Calculated properties

## clean cobalt (0001) surface, reaction AlMe3 → AlMe2* + Me* (dissociative adsorption), 0.84 nm² cell
r2SCAN+rVV10 results
remark: other bonds change too
transition-state interatomic distance of the Al–C bond broken in the reaction: 2.15 Å
lower bound on the magnitude of the imaginary frequency at the transition state: 50 cm^-1